Simulation summary

Li₂ZnC₂O₆ in R3̄ was studied in r2SCAN, where its volumetric mass density equals 3.31 g/cm^3, its formation energy with respect to competing phases equals 19 meV/atom and its E_coh equals 5.15 eV per atom. Within r²SCAN+U, lead manganite in Pnma is found to have a volumetric mass density of 7.83 g/cm^3 and a formation energy with respect to competing phases of 104 meV/atom. Within PBE, In₂TlCs₂ in I4/mmm is found to have a volumetric mass density of 5.44 g/cm^3, a formation energy with respect to competing phases of 0 meV/atom, an E_coh of 1.78 eV per atom and an electronic density of states at the Fermi level N(EF) of 0.08 per eV per atom. Within r²SCAN+rVV10, Pt₃K₄Sb₂ in P3̄m1 is found to have a volumetric mass density of 6.42 g/cm^3, an E_coh of 3.55 eV per atom and an electronic density of states at the Fermi level N(EF) of 0.23 per eV per atom. Within r2SCAN, Fe23B3C3 in R3m is found to have a volumetric mass density of 7.55 g/cm^3, a formation energy with respect to competing phases of 61 meV/atom, an E_coh of 5.14 eV per atom and an electronic density of states at the Fermi level N(EF) of 0.64 per eV per atom. TlLiO₂ in P4̄m2 was studied in r2SCAN, where its volumetric mass density equals 7.80 g/cm^3 and its E_coh equals 3.59 eV per atom. Within rev-vdW-DF2, radium dichloride in P4/nmm is found to have a volumetric mass density of 5.19 g/cm^3 and a formation energy with respect to competing phases of 46 meV/atom. As measured, RaCl2 (phase not stated) has a density of 4.91 g/cm³ (monoclinic). Ti₂ScLiO₆ in R3 was studied in r2SCAN, where its volumetric mass density equals 3.84 g/cm^3, its formation energy with respect to competing phases equals -6 meV/atom and its E_coh equals 6.53 eV per atom. Within PBEsol, YCa₂F₇ in P1̄ is found to have a volumetric mass density of 4.03 g/cm^3. Within r²SCAN+U, ordered W₀.₅Mo₀.₅F₃ in P4/mmm is found to have a volumetric mass density of 4.67 g/cm^3. ZnBe2N2 in I-4m2 was studied in BEEF-vdW, where its volumetric mass density equals 3.90 g/cm^3. NbSiSe₄Br₄ in P1̄ was studied in r2SCAN, where its volumetric mass density equals 3.79 g/cm^3, its formation energy with respect to competing phases equals 28 meV/atom and its E_coh equals 3.41 eV per atom. ordered Mg₀.₅Cd₀.₅ in Pmmn (NM calculation) was studied in r2SCAN, where its volumetric mass density equals 5.32 g/cm^3, its E_coh equals 1.45 eV per atom and its electronic density of states at the Fermi level N(EF) equals 0.29 per eV per atom. Within PBE, OsK₂O₂Cl₄ in I4/mmm is found to have a volumetric mass density of 3.19 g/cm^3, a formation energy with respect to competing phases of 6 meV/atom and an E_coh of 3.79 eV per atom. Experiment gives it a density of 3.42 g/cm³. Within r2SCAN, Co₃Mo₂WP₃ in Amm2 is found to have a volumetric mass density of 9.95 g/cm^3, a formation energy with respect to competing phases of 5 meV/atom, an E_coh of 5.33 eV per atom and an electronic density of states at the Fermi level N(EF) of 0.52 per eV per atom. Within PBE, hafnium germanate in I4₁/a is found to have a volumetric mass density of 8.19 g/cm^3, a formation energy with respect to competing phases of -8 meV/atom and an E_coh of 6.31 eV per atom. Within optB86b-vdW, niobium(V) iodide in C2/m is found to have a volumetric mass density of 5.23 g/cm^3. Measurements on NbI5 (phase not stated) find a density of 5.32 g/cm³. Within r2SCAN, Be9AlC5 in R-3m is found to have a volumetric mass density of 2.53 g/cm^3 and an E_coh of 5.32 eV per atom. Mn2O3 in Ibca was studied in r²SCAN+U, where its volumetric mass density equals 4.95 g/cm^3, its formation energy with respect to competing phases equals 6 meV/atom and its electronic density of states at the Fermi level N(EF) equals 0.11 per eV per atom. In the lab, Mn2O3 (Ia-3) shows a density of 4.81 g/cm³ (given as specific gravity). SnAg₂Te₂ in P3̄m1 was studied in r²SCAN+rVV10, where its volumetric mass density equals 7.19 g/cm^3 and its E_coh equals 3.09 eV per atom. strontium molybdate(VI) in P4/nbm was studied in r2SCAN, where its volumetric mass density equals 4.71 g/cm^3, its formation energy with respect to competing phases equals 45 meV/atom and its E_coh equals 5.86 eV per atom. In the lab, SrMoO4 (scheelite, I41/a) shows a density of 4.662 g/cm³. AlAuAc in Imm2 was studied in r2SCAN, where its volumetric mass density equals 9.76 g/cm^3, its formation energy with respect to competing phases equals 22 meV/atom, its E_coh equals 4.27 eV per atom and its electronic density of states at the Fermi level N(EF) equals 0.49 per eV per atom. Within r²SCAN+rVV10, FeCuK₂Cl₆ in C2/m is found to have a volumetric mass density of 2.89 g/cm^3, a formation energy with respect to competing phases of 11 meV/atom, an E_coh of 3.42 eV per atom and an electronic density of states at the Fermi level N(EF) of 0.29 per eV per atom. Within PBE, Ag₆TlSe₃ in P6₃/m is found to have a volumetric mass density of 8.01 g/cm^3, a formation energy with respect to competing phases of 10 meV/atom, an E_coh of 2.62 eV per atom and an electronic density of states at the Fermi level N(EF) of 0.21 per eV per atom.